monoclinic hafnium(IV) oxide (P2_1/c, No. 14), Al_Hf-N_O pair, charge +1, spin 1/2, on the O site with 3 Hf at a mean 2.08 Å, about C1 symmetry, nucleus: Hf with 6 O at 2.06 to 2.24 Å and 1 N at 2.14 Å, 2.14 Å from the atom with the most spin
functional: PBEsol on HSE06 geometries
remark: this charge is never the stable one; the isotropic part lacks core polarization
isotropic ¹⁷⁷Hf hyperfine coupling a: -11.0 MHz
axial ¹⁷⁷Hf hyperfine coupling b (A∥ = a + 2b): -0.59 MHz